Simulation summary

Formula, Space group, System, Theory, Remark, Result, experiment
tungstic oxide (WO3), No. 161, -, "HSE06, on r2SCAN+rVV10's cells", -, HSE06 bandgap shift for an in-plane strain of +1% -84 meV, -
CoMn4FeN4, No. 65, -, r2SCAN meta-GGA, -, modulus of rigidity 103 GPa; tensile modulus 251 GPa, -
orthorhombic I, Cmce, -, HSE06 hybrid DFT, -, calculated min. direct gap 1.97 eV, band gap 1.24 eV
BaMgAsF, P4/nmm, -, HSE06 hybrid DFT, -, calculated min. direct gap 2.20 eV; calculated band-gap energy (incl. SOC) 2.10 eV, -
Ba3SnO, No. 63, -, r2SCAN meta-GGA, -, modulus of rigidity 16 GPa; tensile modulus 41 GPa, -
BaP, No. 189, -, diffusion Monte Carlo on cohesion (with LDA's fixed nodes), -, DMC cohesive energy 3.79 eV/atom, -
CoMnO4, I41md, -, r2SCAN meta-GGA, -, bulk elastic modulus 262 GPa, -
CoNbF6, No. 148, -, r2SCAN+U+rVV10, -, mean atomic volume 13.0 Å³ per atom, -
Ag2Cu2O3, No. 141, -, r2SCAN+rVV10, -, bulk elastic modulus 132 GPa, -
Ti2Ni9Si, No. 166, "(10-11) surface plane, no spin", r2SCAN meta-GGA, -, surface energy per unit area 2.53 J m⁻², -
YIn3O6, No. 206, -, r2SCAN meta-GGA, -, ΔE_f -2.31 eV/atom, -
AgTaSb2Te6, No. 2, -, r2SCAN+rVV10, -, ΔE_f -0.16 eV/atom, -
ZrTa5C2, No. 12, -, r2SCAN meta-GGA, -, calculated density 13.64 g/cm3; decomposition energy (negative if stable) 51 meV/atom; cohesive energy of the solid 8.07 eV/atom; density of states at the Fermi energy 0.46 per eV per atom, -
LaTh2Sb3Te, No. 9, -, HSE06 hybrid DFT, -, calculated min. direct gap 0.58 eV; calculated band-gap energy (incl. SOC) 0.21 eV, -
AgFe3S5, No. 4, -, r2SCAN meta-GGA, -, calculated density 3.78 g/cm3; decomposition energy (negative if stable) 55 meV/atom; cohesive energy of the solid 3.97 eV/atom, -
In2Ti2O7, C2/m, -, HSE06 hybrid DFT, -, calculated bandgap 4.86 eV, -
Sn5Si, No. 10, -, r2SCAN meta-GGA, -, total magnetic moment per atom 0.00 Bohr magnetons per atom, -
Ag3RuCl6, No. 166, -, r2SCAN+rVV10, -, calculated min. direct gap 0.76 eV, -
MnAs2, No. 58, -, DFT (PBEsol), -, total magnetic moment per atom 0.33 Bohr magnetons per atom, -
MgNb2O4, P-31m, -, r2SCAN meta-GGA, -, total magnetic moment per atom 0.00 Bohr magnetons per atom, -
Pt2WO5, No. 1, -, r2SCAN meta-GGA, -, ΔE_f -1.30 eV/atom, -
LiY, No. 11, -, r2SCAN meta-GGA, -, calculated density 2.90 g/cm3; decomposition energy (negative if stable) 27 meV/atom; cohesive energy of the solid 2.82 eV/atom; density of states at the Fermi energy 0.66 per eV per atom, -
Tl9BiTe6, No. 87, (114) surface plane, r2SCAN+rVV10, -, surface energy per unit area 0.37 J m⁻², -
CrRu6Ga4Al, Immm, "double counting: fixed, kelvin: 600", "PBEsol+DMFT at 600 K with a fixed double counting, paramagnetic", -, DMFT gap in the paramagnetic phase 0.0 eV; DMFT mass enhancement 2.10; Sommerfeld constant per formula unit calculated within DMFT 99.0 mJ/(mol K²); DMFT persistent local moment 2.10 μB; DMFT instantaneous local magnetic moment 2.73 μB, -
ZrTi3Mn8, P3m1, -, DFT (PBEsol), -, calculated density 7.42 g/cm3; decomposition energy (negative if stable) 10 meV/atom; density of states at the Fermi energy 1.39 per eV per atom, -
LuScV2Ge2, No. 107, -, r2SCAN meta-GGA, -, bulk elastic modulus 94 GPa, -
K3Cu2F9, No. 167, -, r2SCAN meta-GGA, -, total magnetic moment per atom 0.00 Bohr magnetons per atom, -
ZnAlGeN3, No. 166, -, r2SCAN meta-GGA, -, calculated density 5.55 g/cm3; decomposition energy (negative if stable) 259 meV/atom; cohesive energy of the solid 4.39 eV/atom, -
InRuO4, No. 14, -, r2SCAN meta-GGA, -, mean atomic volume 11.7 Å³ per atom, -
germanium carbide (GeC), No. 12, -, r2SCAN+rVV10, the magnetic order is undecided, largest local moment 0.23 μB; magnetization 0.00 T; modulus of the electron spin polarization P(E_F) 0.00 %; energy by which FM order is favored over the best competing order -3 meV per magnetic atom, -
CaCd7Al4As4S8, No. 8, -, r2SCAN+rVV10, -, bulk elastic modulus 57 GPa, -
La2Ni2Se5, No. 123, -, r2SCAN+rVV10, -, largest local moment 0.56 μB; magnetization 0.00 T; modulus of the electron spin polarization P(E_F) 0.00 %; energy by which FM order is favored over the best competing order -7 meV per magnetic atom, -